Simulation summary

Cu2O grown at 1100 °C (anion share 1) with Be at a doping level of 10^16.1 cm⁻³ | Our DFT code (r²SCAN) | acceptor depth 0.145 eV | solid solubility as log10(atoms/cm³) 13.29 | chemical potential excess over saturation 0.766 eV
magnesium-doped CuGaSe2 with a dopant concentration of 10^19 cm⁻³, grown at 850 °C with anion and copper shares of 1 and 1 respectively | VASP (PBEsol) | acceptor depth 0.0408 eV